formula  space group  case  functional  work function [eV]
Y5Si4 (yttrium silicide)  P4_12_12  (103) slab  DFT (r2SCAN)  3.23
Zr3O2  R-3c  (10-10) surface  DFT-PBEsol  3.32
Y2NiAl4Ge2 (yttrium nickel aluminum germanide)  I4/mmm  (118) slab, no spin  DFT (r2SCAN)  3.61
Ti4Rh3 intermetallic  I4/mmm  (105) slab  DFT (r2SCAN)  3.85